Simulation summary

single chromium atom adsorbed on a suspended InSe monolayer by rev-vdW-DF2 (remark: not checked against measurements) => binding energy of the free neutral atom to the sheet (positive if bound) 1.67 eV
Ni adatom (on Se face) on free-standing Janus 2H-WSSe monolayer by rev-vdW-DF2 (remark: not checked against measurements) => binding energy of the free neutral atom to the sheet (positive if bound) 2.69 eV